First-principles data

VP2 (C2/m) (-1.6% uniaxial deformation along [001]) was studied in GGA-PBEsol, where its lowest optical-branch frequency at the BZ center (negative for an imaginary mode) equals 217.2 cm⁻¹. Within HSE, Ba2MgCd3Ge4 (C222) (+1% biaxial strain in the (001) plane) is found to have a volume of 25 Å^3/atom. Within r²SCAN, Nb3W2Mo (P2/m) is found to have a volume of 17 Å^3/atom. CoNiZn2 (P4/mmm) was studied in HISS, where its calculated VBM–CBM gap equals 0.0 eV. Measurements on KZnF3 (Pm-3m) find a = 4.05 Å and a density of 4.02 g/cm³ (perovskite). Within r²SCAN, cubic perovskite KZnF3 is found to have a lattice constant a of 4.051 angstrom, a density of 4.033 g/cm³, a mean distance to the closest neighbouring atom of 2.193 angstrom and a mean bond length at the K site for 12-fold coordination of 2.865 angstrom. BaPdZn2 (R-3m) (ε_biax = +2.4% in the (0001) plane) was studied in DFT-LDA, where its calculated VBM–CBM gap equals 0.0 eV. LiRhS2 (P-3m1) was studied in PET-OMAD-S (machine-learned potential), where its ΔEf equals -0.9 eV per atom. Ca2PtSe (R-3m) was studied in r²SCAN, where its volume equals 25 Å^3/atom.